## amorphous Zr0.34Si0.26Hf0.23Ba0.17O1.13N0.46
r²SCAN with HSE06's shift results
remark: a learned potential made the glass
theoretical Tauc gap: 3.87 eV
index of refraction at 633 nm: 2.121

## amorphous Al2O3-SiO2-ZrO2 (molar ratio 62.6:29.3:8.1)
r²SCAN with HSE06's shift results
remark: a learned potential made the glass
theoretical Tauc gap: 5.57 eV
index of refraction at 633 nm: 1.691

## amorphous HfO2-SiO2-Al2O3 (molar ratio 82.3:13.5:4.2)
r²SCAN with HSE06's shift results
remark: a learned potential made the glass
theoretical Tauc gap: 5.49 eV
index of refraction at 633 nm: 1.985

## amorphous Si55Al25Zn20 oxide
r²SCAN with HSE06's shift results
remark: a learned potential made the glass
theoretical Tauc gap: 5.46 eV
index of refraction at 633 nm: 1.567

## amorphous SiO2-Al2O3-MgO (molar ratio 56.1:22:22)
r²SCAN with HSE06's shift results
remark: a learned potential made the glass
theoretical Tauc gap: 6.05 eV
index of refraction at 633 nm: 1.582

## amorphous HfO2-Al2O3-TiO2 (molar ratio 44.3:19.8:35.9)
r²SCAN with HSE06's shift results
remark: a learned potential made the glass
theoretical Tauc gap: 4.27 eV
index of refraction at 633 nm: 2.087

## amorphous Si54B35Li11 oxide
r²SCAN with HSE06's shift results
remark: a learned potential made the glass
theoretical Tauc gap: 7.85 eV
index of refraction at 633 nm: 1.479

## amorphous HfO2-SrO-SiO2 (molar ratio 83:9:8)
r²SCAN with HSE06's shift results
remark: a learned potential made the glass
theoretical Tauc gap: 5.67 eV
index of refraction at 633 nm: 2.010

## amorphous Si55Mg25B20 oxynitride with 55% N
r²SCAN with HSE06's shift results
remark: a learned potential made the glass
theoretical Tauc gap: 4.95 eV
index of refraction at 633 nm: 1.796

## amorphous Se29Te25Ge23Sb23
r²SCAN with HSE06's shift results
remark: a learned potential made the glass; this method failed a lab check: Tauc gap, between like materials
theoretical Tauc gap: 0.776 eV

## amorphous HfO2-La2O3-Sc2O3 (molar ratio 71.8:25:3.2)
r²SCAN with HSE06's shift results
remark: a learned potential made the glass
theoretical Tauc gap: 5.51 eV
index of refraction at 633 nm: 2.048

## amorphous TiO2/SiO2-doped HfO2 (13 mol% TiO2 and 10 mol% SiO2)
r²SCAN with HSE06's shift results
remark: a learned potential made the glass
theoretical Tauc gap: 4.31 eV
index of refraction at 633 nm: 2.069

## amorphous Hf0.59Al0.41O1.56N0.15
r²SCAN with HSE06's shift results
remark: a learned potential made the glass
theoretical Tauc gap: 4.79 eV
index of refraction at 633 nm: 2.009

## amorphous Sb27As22Sn15Te36
r²SCAN with HSE06's shift results
remark: a learned potential made the glass; this method failed a lab check: Tauc gap, between like materials
theoretical Tauc gap: 0.295 eV

## amorphous Al2O3-HfO2-SiO2 (molar ratio 30.7:51:18.3)
r²SCAN with HSE06's shift results
remark: a learned potential made the glass
theoretical Tauc gap: 5.84 eV
index of refraction at 633 nm: 1.854

## amorphous Al2O3-HfO2-La2O3 (molar ratio 27.4:51.9:20.7)
r²SCAN with HSE06's shift results
remark: a learned potential made the glass
theoretical Tauc gap: 5.82 eV
index of refraction at 633 nm: 1.935

## amorphous Nb2O5-La2O3-SiO2 (molar ratio 61.4:14:24.6)
r²SCAN with HSE06's shift results
remark: a learned potential made the glass
theoretical Tauc gap: 4.32 eV
index of refraction at 633 nm: 2.072

## amorphous Si0.79B0.21O0.81N0.72
r²SCAN with HSE06's shift results
remark: a learned potential made the glass
theoretical Tauc gap: 4.98 eV
index of refraction at 633 nm: 1.735

## amorphous Ge18Te82
r²SCAN with HSE06's shift results
remark: a learned potential made the glass; this method failed a lab check: Tauc gap, between like materials
theoretical Tauc gap: 0.605 eV

## amorphous Se46Te26As20In8
r²SCAN with HSE06's shift results
remark: a learned potential made the glass; this method failed a lab check: Tauc gap, between like materials
theoretical Tauc gap: 1.07 eV

## amorphous Si50Al29B21 oxide
r²SCAN with HSE06's shift results
remark: a learned potential made the glass
theoretical Tauc gap: 6.82 eV
index of refraction at 633 nm: 1.496

## amorphous SiO2-P2O5-B2O3-Y2O3 (molar ratio 85.7:5.7:5.1:3.4)
r²SCAN with HSE06's shift results
remark: a learned potential made the glass
theoretical Tauc gap: 7.04 eV
index of refraction at 633 nm: 1.509

## amorphous As36Ge28S36
r²SCAN with HSE06's shift results
remark: a learned potential made the glass; this method failed a lab check: Tauc gap, between like materials
theoretical Tauc gap: 1.24 eV

## amorphous Al36Nb36Ti28 oxide
r²SCAN with HSE06's shift results
remark: a learned potential made the glass
theoretical Tauc gap: 4.16 eV
index of refraction at 633 nm: 2.105

## amorphous Si0.51Al0.38Y0.11O0.86N0.6
r²SCAN with HSE06's shift results
remark: a learned potential made the glass
theoretical Tauc gap: 4.99 eV
index of refraction at 633 nm: 1.833

## amorphous Zr78Ti15Si7 oxide
r²SCAN with HSE06's shift results
remark: a learned potential made the glass
theoretical Tauc gap: 4.51 eV
index of refraction at 633 nm: 2.176

## amorphous Al0.9Si0.1ON0.37
r²SCAN with HSE06's shift results
remark: a learned potential made the glass
theoretical Tauc gap: 4.77 eV
index of refraction at 633 nm: 1.774

## amorphous Ti66W22Nb12 oxide
r²SCAN with HSE06's shift results
remark: a learned potential made the glass
theoretical Tauc gap: 3.99 eV
index of refraction at 633 nm: 2.274

## amorphous Al54Hf30Zr16 oxide
r²SCAN with HSE06's shift results
remark: a learned potential made the glass
theoretical Tauc gap: 5.44 eV
index of refraction at 633 nm: 1.918

## amorphous ZrO2-Ta2O5-La2O3 (molar ratio 75.8:16.1:8.1)
r²SCAN with HSE06's shift results
remark: a learned potential made the glass
theoretical Tauc gap: 5.00 eV
index of refraction at 633 nm: 2.157

## amorphous Al2O3-TiO2-HfO2 (molar ratio 27.4:45.9:26.8)
r²SCAN with HSE06's shift results
remark: a learned potential made the glass
theoretical Tauc gap: 4.28 eV
index of refraction at 633 nm: 2.079

## amorphous TiO2-SiO2 (49 mol% SiO2, balance TiO2)
r²SCAN with HSE06's shift results
remark: a learned potential made the glass
theoretical Tauc gap: 4.48 eV
index of refraction at 633 nm: 1.860